Calculated properties

compound  symmetry  case  method  remark  result
zinc-blende AlAs  F-43m  Pd on Al's site  HSE  -  emission FWHM at room temperature for electron capture in charge state 0 0.23 eV
gaseous Ta(NEt2)2  -  name: bis(diethylamido)tantalum  ωB97M-V//ωB97X-D3(BJ)  -  Eel(quartet) − Eel(doublet) 0.34 eV
W  Im3̄m, #229  substitutional Br  r²SCAN  -  relaxation volume V_rel calculated with a supercell of 216 lattice sites 1.5 Å³; shortest defect–W distance 2.75 Å; Bader charge of the Br defect atom -0.64 e
gaseous SnF4(SMe2)  -  name: (dimethyl sulfide)tetrafluorotin  binary-encounter-Bethe (BEB) theory on Hartree-Fock orbitals with an ωB97M-V threshold  not checked against measurements  electron-impact ionisation rate coefficient for Maxwellian electrons at kT = 2 eV 9.8e-17 m³/s; electron-impact ionisation rate coefficient for Maxwellian electrons at kT = 3 eV 1.1e-15 m³/s; electron-impact ionisation rate coefficient for Maxwellian electrons at kT = 5 eV 9.9e-15 m³/s; electron-impact ionisation rate coefficient for Maxwellian electrons at kT = 10 eV 6.9e-14 m³/s
silicon carbide  F-43m  (110) cleavage, interlayer spacing 1.54 Å at the cut, mixed Si/C termination on both faces  r²SCAN  -  normal traction Tn at rigid opening δ = 0.15 Å 31.5 GPa; normal traction Tn at rigid opening δ = 0.3 Å 48.6 GPa; normal traction Tn at rigid opening δ = 0.45 Å 56.2 GPa; normal traction Tn at rigid opening δ = 0.6 Å 57.9 GPa; normal traction Tn at rigid opening δ = 0.8 Å 54.5 GPa; normal traction Tn at rigid opening δ = 1.05 Å 45.7 GPa
hafnium oxide  P21/c  baddeleyite-type, a < b < c setting, β = 100°, fully relaxed uniaxial tension in the [010] direction  RPBE  -  true axial stress σt under 7.8% tensile strain 16.1 GPa
gaseous GaBr3(thf)  -  name: tribromo(tetrahydrofuran)gallium  B2GP-PLYP-D3(BJ)//ωB97X-D3(BJ)  not checked against measurements  vertical IP 10.02 eV; adiabatic ionization energy (AIE) 9.21 eV; adiabatic electron affinity EA_ad (anion fragments into a weakly bound complex) 1.03 eV; vertical electron detachment energy of the weakly bound anionic fragment complex 3.29 eV
Ta-doped (10-12)[1-210] symmetric tilt GB in hcp Ru  -  solute swapped for a Ru atom 3.4 Å from the plane of the boundary, one per 0.69 nm² of boundary area  r²SCAN  this method missed its lab check  E_seg relative to a substitutional site in bulk Ru (negative if bound) -0.14 eV
bcc Nb(110)/fcc Rh(111) interface  -  written bottom/top, 9:11 surface unit cells matched, mismatch strain up to 0.3%, each crystal twisted by 5° from the previous one (close-packed rows)  RPBE  the same calculation in r2SCAN missed its lab check; an idealized interface  work of adhesion between lower Nb and upper Rh 4.36 J m-2
bare RuAl(110)  -  surface Al atom (bonded to 6 Ru and 3 Al, and to F of the adsorbate; level with the adsorbate-free surface's top heavy atom) beside reacted HF (split into F (on Al and Ru) and H (on Ru)), coverage 1.00 per nm²  r2SCAN+rVV10  other products may be lower  shortest Al-Ru bond distance 2.54 Å; maximum Al–Ru bond length 2.73 Å; shortest Al–Al bond length 2.87 Å; maximum bond distance r_max(Al–Al) 2.97 Å; aluminum–fluorine bond distance to the adsorbate 1.76 Å
the reaction Al(C2H5)2(Cp)* → Al(C2H5)(Cp)* + C2H5* on Al-terminated Al3Ti(110)  -  -  RPBE//rev-vdW-DF2  the barrier may be far too high, as the path may not begin at the reactant's lowest pose; the saddle is mainly another motion than the bond's breaking; the reactant is unbound in this method, so this means little  forward barrier Ea,fwd, referenced to the adsorbed reactant 0.38 eV
4H-SiC (space group P6₃mc) in which Te replaces 2.08% of the Si atoms (1.0×10²¹ cm⁻³)  -  periodically repeated neutral dopants, h site coordinated by 4 C, r2SCAN lattice constants of the pristine host, site symmetry 3m, no SOC  HSE06 on r2SCAN geometries  not checked against measurements; another form is close in energy, and other methods may prefer it  mean energy of the Te s level in the conduction band (above the valence band edge) 3.82 eV; bottom of the Te s level in the conduction band (above the valence band edge) 3.82 eV; top of the Te s level in the conduction band (above the valence band edge) 3.83 eV; filling of the Te s level in the conduction band 0.0 %; share on Te of the Te s level in the conduction band 32 %
amorphous 2:2:1 indium-gallium-zinc oxide  -  O atom (bonded to 1 In, 1 Ga and 1 Zn; 2.84 Å from the defect) at interstitial H (charge +1; as a hydroxyl; nearest metals Ga at 2.5 Å, In at 2.7 Å, Ga at 2.8 Å, Zn at 2.8 Å and In at 2.9 Å)  LAK on r2SCAN geometries  such values missed their lab check; a learned potential made the glass  C_Q (e²qQ/h) of ¹⁷O 5.63 MHz
amorphous 3:1:2 indium-gallium-zinc oxide  -  O atom (neighbours Zn at 1.98 Å (which has 4 O), In at 2.13 Å (6 O), In at 2.19 Å (6 O), In at 2.23 Å (5 O)), non-defective cell, melt-quench realization 2  HSE06 ΔSCF on r2SCAN geometries  not checked against measurements; a learned potential made the glass  O 1s core-level binding energy shift relative to the O average in the defect-free film -0.52 eV
molybdenum tetraphosphide  C2/c  -  rev-vdW-DF2  not checked against measurements  harmonic Gibbs free energy of formation at 200 °C from solid Mo and black phosphorus -0.334 eV per atom; harmonic Gibbs free energy of formation at 300 °C from solid Mo and black phosphorus -0.328 eV per atom; harmonic Gibbs free energy of formation at 400 °C from solid Mo and black phosphorus -0.322 eV per atom
indium antimonide-I  -  point defect Fe_i  r2SCAN+rVV10 with HSE06 band edges  a lower state may be missing; a charge may not be stable; a further charge may be stable; this method missed its lab check  most positive stable charge state 2 e
bcc Mo(110)/bcc Ta(110) (7 ML)/bcc Mo(110) trilayer  -  bottom-up layer order, up to 3.1% applied strain, close-packed rows parallel  r²SCAN  this method missed its lab check; an idealized interface  interfacial adhesion energy between the Ta and the upper Mo 5.99 J m-2
interstitial hydrogen in amorphous In2O3  -  EF at CBM, ½H2 as reference state, 180-atom structure no. 4  r²SCAN  a learned potential made the glass; the activation energy is too high, to judge by measurements  sum of the lowest formation energy and the long-range migration barrier, charge +1 -0.45 eV
hydroxylated (001) surface of anatase TiO2, bearing 4.7 terminal OH groups per square nanometre  -  reaction OH* + EtSH → SEt* + H2O (surface group's replacement), surface cell area 1.28 nm²  RPBE//r2SCAN+rVV10  not checked against measurements  E_ads before reaction (negative = bound) 0.23 eV; overall reaction energy, from separated reactants to separated products 0.63 eV; reaction energy ΔE, separated reactants → adsorbed products (before desorption) 1.03 eV; energy required to desorb the gaseous product -0.40 eV
amorphous InGaZnO4 with a low mass density of 5.53 g cm⁻³  -  Zn atom (bonded to 4 O; 3.43 Å from the defect) at interstitial H (charge -1; as a hydroxyl; nearest metals Zn at 2.4 Å, Ga at 2.5 Å, In at 2.5 Å, In at 2.8 Å and Ga at 3.2 Å)  r²SCAN  not checked against measurements; a learned potential made the glass; metals trap two of the electrons, and in HSE06 such forms are almost never as stable as charge +1; includes a lasting rearrangement of the glass; without the cell's charged background, about 0.2 eV higher per unit of positive charge; with the core hole its sign may differ  initial-state Zn 1s core-level binding energy shift relative to the Zn average in the defect-free film -0.06 eV; initial-state zinc 1s core-electron binding energy minus that of the same atom without the defect -0.24 eV
Sc-doped wurtzite AlN with Sc on 25% of cation sites  -  (0001) film, -2% biaxial strain, one Al36Sc12N48 SQS, single-domain  DFT-LDA  not checked against measurements  clamped-film piezoelectric coefficient d33,f along the film normal 6.37 pm/V
non-crystalline Al2O3 layer over a non-crystalline InGaZn4O7 underlayer  -  Zn atom (bonded to 3 O at 1.97 to 2.09 Å and 1 C at 2.04 Å; bonded to the added C; 3.8 Å into the amorphous InGaZn4O7 from the interface) at C on O's site with added H (charge 0; spin moment 1 μB; 1.4 Å into the amorphous InGaZn4O7 from the interface) in a stack  r2SCAN ΔSCF on HSE06 geometries  atoms' shifts narrowly missed their lab check; one small model of the interface; the mean of any spin-split line; includes a wider rearrangement of the stack; a lower structure may be missing  Zn 2p core-level shift relative to the same atom in the defect-free structure 0.10 eV
amorphous Si3N4 with 4.3 NH2 and 4.3 NH per nm²  -  MoO2Cl2 adsorbed on a full inhibitor layer of 1,2,4-triazole (bound by triazole + NH2* → C2H2N3* + NH3; 3.4 per nm²), 1.16 nm² cell, gas at 10 Pa  transition-state theory on optB88-vdW//r2SCAN+rVV10  not checked against measurements; one patch of a glass that a learned potential made; the slab has a lower form; with estimated vibrations  log10(equilibrium coverage) of the molecularly adsorbed species at 400 °C, as a fraction of sites and with reactions neglected -4.0
Mo(CO)6 adsorbed on hydroxylated monoclinic ZrO2(-111), with 4.5 bridging OH per nm²  -  coverage 0.75 per nm², intact  RPBE-D3//r2SCAN+rVV10  not checked against measurements  E_slab+ads − E_slab − E_ads,free -0.50 eV
gaseous Si(nBu)F3  -  name: butyltrifluorosilane  ωB97M-V//ωB97X-D3(BJ)  the ion is at best metastable; a dipole-bound anion wouldn't show in this basis  AEA -0.93 eV
SiO2 (amorphous, 4.1 surface OH per nm²)  -  N atom (in C8H26N4Zr; bonded to 2 C and Zr; one of 2 alike) of reacted Zr(NMe2)4 (turned into C8H26N4Zr (with H2 from the slab, on O)), surface concentration Γ = 0.69 nm⁻²  HSE06 ΔSCF on r2SCAN+rVV10 geometries  its lab check passed, but had no case like this; one small patch, and a learned potential made the glass; the surface is metastable, as it has a lower form; other products may be lower  N 1s XPS peak position on a binding-energy scale zeroed at the adsorbate-free surface's vacuum level and calibrated with one measured line 403.37 eV
O vacancy with added NH near the a-SiO2/a-InGaZnO4 interface  -  at a depth of 1.2 Å in amorphous InGaZnO4 from interface 2  HSE  one site in one model; the passivant doesn't stay bonded at the defect; this method missed its lab check  +2/0 trap level above the valence band edge of amorphous InGaZnO4 1.07 eV
wurtzite AlN with Mg on an Al site and O on an N site, paired, at the 180° domain wall on (10-10)  -  IDB* inversion domain boundary, zigzag, net defect charge 0e, x, y, z = (0.333, 0.667, 0) and (-0.333, 0.333, 0) in the nonpolar parent phase, one defect in every 93 Å² of boundary  r2SCAN+rVV10  -  shortest Mg bond length at the most stable site at the domain wall 1.97 Å; Bader charge of Mg at its most stable site at the domain wall 1.70 e; shortest O bond length at the most stable site at the domain wall 1.86 Å; Bader charge of O at its most stable site at the domain wall -1.78 e; smallest Mg bond length, lower-energy domain 1.99 Å; Bader charge on Mg in the energetically favoured domain 1.70 e
titanium disilicide  Fddd  Pt in solid solution, Δμi ≤ 0 and vacancy E_f ≥ 0 as the only bounds on the rich limits, no limits from other compounds  PBEsol on r2SCAN geometries  the same calculation in r2SCAN missed its lab check; this route is in doubt  Q (V_Si mechanism, equilibrium, Ti-rich, from the most stable site) 2.18 eV; Q (V_Si mechanism, equilibrium, Si-rich, from the most stable site) 4.88 eV
amorphous ternary oxide containing indium and zinc in a mole ratio of 1 to 3  -  Zn atom (bonded to 4 O; 2.92 Å from the defect) at an O vacancy (charge +2; the missing O was bonded to 2 In and 1 Zn; nearest metals In at 2.3 Å, Zn at 2.3 Å, In at 2.7 Å, Zn at 2.8 Å and Zn at 2.9 Å)  r²SCAN  not checked against measurements; a learned potential made the glass; without the cell's charged background, about 0.2 eV higher per unit of positive charge; with the core hole its sign may differ  initial-state Zn 1s core-level binding energy shift relative to the Zn average in the defect-free film 0.17 eV; initial-state zinc 1s core-electron binding energy minus that of the same atom without the defect 0.10 eV
carbon  Fd-3m  point defect Cr_i, 1 × 10²⁰ neutral defects per cubic centimeter  PBEsol (partly with r2SCAN force constants) + T-matrix and Boltzmann transport  the same calculation in r2SCAN missed its lab check; from a small supercell, whose images affect the defect strongly; rough, as a distortion around the defect is nearly unstable  average phonon-defect scattering rate at 4 THz due to force-constant changes only 950 ns⁻¹; average phonon-defect scattering rate at 6 THz due to force-constant changes only 100 ns⁻¹; average phonon-defect scattering rate at 8 THz due to force-constant changes only 190 ns⁻¹; average phonon-defect scattering rate at 12 THz due to force-constant changes only 170 ns⁻¹; average phonon-defect scattering rate at 16 THz due to force-constant changes only 210 ns⁻¹; average phonon-defect scattering rate at 24 THz due to force-constant changes only 210 ns⁻¹
[Zn(H2O)6]^2+ + N2H4 <=> [Zn(N2H4)(H2O)5]^2+ + H2O (aqueous)  -  ligand, in any protonation state: hydrazine  ωB97M-V/SMD//B3LYP-D4 with 12 explicit outer waters  this method missed its lab check; the method's mean absolute error on like measurements is 1.8 log units  log stability constant (log₁₀ K) at 25 °C 1.2; ΔrG° at 25 °C -6.7 kJ/mol